1. complex of one oxygen vacancy and 2 hydrogen atoms near the interface of HfO₂ on Si(001), 6.5 Å into the amorphous HfO2 from interface 1, the upper (001) face of Si against HfO2: r2SCAN meta-GGA (remark: one site in one model; a metastable level in HSE06; the passivant doesn't stay bonded at the defect; an unsure charge correction; its depth differs with its charge; the same calculation in HSE06 missed its lab check) thermodynamic charge-state transition energy (+4/+3) from the top of the silicon valence band 0.32 eV
2. amorphous HfO₂/amorphous Al₂O₃ heterostructure, Al atom (bonded to 5 O at 1.77 to 1.94 Å; 2.3 Å from the defect's centre; 2.1 Å into the amorphous Al2O3 from the interface) at interstitial H (charge +1; 1.9 Å into the amorphous Al2O3 from the interface) in a stack: HSE06 ΔSCF (remark: atoms' shifts narrowly missed their lab check; one small model of the interface; the frozen core made Al's shifts 12% off in test molecules) Al 2p core-level shift with respect to the mean binding energy in the interior of a-Al₂O₃ without the defect 0.92 eV
3. BaF2(111), reaction Ba* + pyridine(g) → Ba(py)* (py = pyridine) at a top Ba atom (originally bonded to 7 F), 1.48 nm² cell: RPBE//r²SCAN+rVV10 (remark: not checked against measurements) energy change on ligand uptake 0.11 eV
4. metal-ferroelectric-metal stack of (001)-oriented Pca2_1 HfO₂ and Si-terminated CoSi₂(001) at zero bias, 8 cation planes thick, fluorite-type CoSi2 strained to fit the film, abrupt single-domain model, polarization counted from cubic fluorite: self-consistent HSE06 on r²SCAN+rVV10 geometries (remark: not checked against measurements; the electrode is strained by up to 5.6%; a hybrid is unreliable in the metal) internal electric field along the film normal (positive along the polarization) -0.1 MV/cm
5. alpha-Al2O3 [R-3c], Ge on Al's site next to Hf on Al's site, in its lowest form at each charge: r2SCAN meta-GGA (remark: the supercell may bias an open shell's anisotropy; not checked against measurements) strain derivative of the defect formation energy, dE_f/dε, for biaxial tension in the (001) plane, q = -1, EF at the VBM -862 meV/%, rate of change of formation energy with axial tensile strain, stress applied along [100] only, charge -1, electron chemical potential at the valence band maximum -304 meV/%
6. ordered Hf₀.₅Zr₀.₅O₂ [#7], H–La defect pair (Hᵢ–La_{Zr}), polar orthorhombic phase, Hf and Zr in alternate (001) planes, charge +1, spin 1/2, about C1 symmetry, nucleus: Hf with 7 O at 2.02 to 2.34 Å, 2.08 Å from the atom with the most spin: HSE06 hybrid DFT (remark: a lower, rearranged state exists; the isotropic part lacks core polarization) ¹⁷⁷Hf HFC principal value Aii (lowest in magnitude) -23.1 MHz, intermediate-magnitude principal value of the ¹⁷⁷Hf hyperfine tensor -24.0 MHz, largest-magnitude principal value of the ¹⁷⁷Hf hyperfine tensor -26.5 MHz
7. the reactant complex of the gas-phase oxidative addition Ru(CH2CHCHCH2)(CO)2 + CH3OH → RuH(CH2CHCHCH2)(CH3O)(CO)2, singlet: ωB97M-V//ωB97X-D3(BJ) (remark: not checked against measurements) H_rel (298 K, separated reactants as zero) -67.3 kJ mol⁻¹
8. W(001)/orthorhombic Hf₀.₅Zr₀.₅O₂/W(001) stack with 6.0 extra O atoms per nm², O atom (bonded to 1 Al at 1.84 Å, 2 Zr at 2.12 to 2.29 Å and 1 W at 2.31 Å; bonded to the added Al; 1.4 Å outside the electrode's outer plane that the polarization points towards) at Al on W's site (0.6 Å outside the electrode's outer plane that the polarization points towards) in a stack: LAK ΔSCF on r²SCAN geometries (remark: atoms' shifts narrowly missed their lab check; one small model of the interface; the stack has a lower, rebuilt form) XPS binding-energy shift of O 1s from the same atom's defect-free value -0.27 eV
9. non-crystalline In-Ga oxide of metal composition In:Ga = 2:1, In atom (bonded to 5 O; 3.68 Å from the defect) at an O vacancy (charge +2; the missing O was bonded to 4 In; nearest metals In at 2.2 Å, In at 2.3 Å, In at 2.3 Å, In at 2.5 Å and In at 3.6 Å): HSE06 on r²SCAN geometries (remark: such values missed their lab check, which had only other elements; a learned potential made the glass; the sign means little, as η is near 1) ¹¹⁵In quadrupolar coupling constant C_Q -248 MHz
10. TS for S hopping inward at the stepped Ir(211) face, 1.4 S atoms/nm², between its most stable site up to 2.15 Å deep and that 2.15 to 4.3 Å deep: rev-vdW-DF2 (remark: the saddle leads to a state with a displaced host atom) vibrational wavenumber of S in the frozen host (lower of two modes normal to the path) 425 cm-1, vibrational wavenumber of S in the frozen host (upper of two modes normal to the path) 475 cm-1
11. Ti-doped Σ9 (114)[1-10] symmetric tilt grain boundary in bcc W, substituting for W, 2.35 solute atoms per nm²: PBEsol+SOC + Landauer transport (remark: the same calculation in r2SCAN missed its lab check on pure metals' clean boundaries; may not be converged) solute-induced increase in specific grain boundary resistance -0.080 fΩ m², area-normalized resistance 1.51 fΩ m², average electron reflection coefficient 55.0 %, Landauer conductance per unit area 0.3635 ×10¹⁵ S/m²
12. gaseous CF3NF2, name: pentafluoromethylamine: G0W0@ωB97X-D3(BJ)//ωB97X-D3(BJ) (remark: not checked against measurements) electron binding energy of occupied level 8, numbered downward from the highest with degenerate levels taken together 20.4 eV, electron binding energy of occupied level 9, numbered downward from the highest with degenerate levels taken together 21.9 eV, electron binding energy of occupied level 10, numbered downward from the highest with degenerate levels taken together 22.1 eV, electron binding energy of occupied level 11, numbered downward from the highest with degenerate levels taken together 24.4 eV, electron binding energy of occupied level 12, numbered downward from the highest with degenerate levels taken together 28.8 eV, electron binding energy of occupied level 13, numbered downward from the highest with degenerate levels taken together 39.3 eV
13. a-InGaZnO₄ obtained at a quenching rate of 3 K ps⁻¹, Zn atom (bonded to 5 O; 3.85 Å from the defect) at an O vacancy (charge +2; the missing O was bonded to 1 Ga and 2 Zn; nearest metals Zn at 2.1 Å, Ga at 2.1 Å, Zn at 2.9 Å, In at 2.9 Å and Ga at 3.1 Å): LAK on r²SCAN geometries (remark: such values missed their lab check; a learned potential made the glass; includes a lasting rearrangement of the glass) ⁶⁷Zn NMR quadrupolar coupling parameter C_Q 16.4 MHz
14. rutile stannic oxide [#136], Cr on the Sn site (Cr_{Sn}), charge +2, spin 1, about C2v symmetry, nucleus: Cr with 6 O at 1.67 to 2.26 Å, part of the defect and with the most spin: HSE06 hybrid DFT (remark: not checked against measurements) ⁵³Cr quadrupole coupling constant -44.7 MHz, quadrupole asymmetry parameter 0.09
15. nitrided SiO2 on the polar faces of 4H-SiC, C atom (bonded to 1 H at 1.10 Å and 3 Si at 1.90 to 2.15 Å; 2.2 Å from the defect's centre; 0.9 Å into the amorphous SiO2 from the interface at the Si face (0001) of 4H-SiC) at an O vacancy (charge +1; spin moment 1 μB; 2.0 Å into the amorphous SiO2 from the interface at the Si face (0001) of 4H-SiC) in a stack: r²SCAN ΔSCF on HSE06 geometries (remark: atoms' shifts narrowly missed their lab check; one small model of the interface; the mean of any spin-split line; atoms move off their sites; the carrier is trapped on other atoms nearby; includes this model's interface dipole) ΔBE(C 1s) vs. the interior average of defect-free 4H-SiC 0.84 eV
16. gallium(III) nitride (GaN), Ca–Al defect pair (Ca_{Ga}–Al_{Ga}), charge -1, atom: Al with 4 N at 1.83 to 1.91 Å, part of the defect: PBEsol ΔSCF on r²SCAN geometries (remark: such values missed their lab check, which had only other elements) Al 2p core-level shift with respect to Al_Ga in the 0 charge state -0.57 eV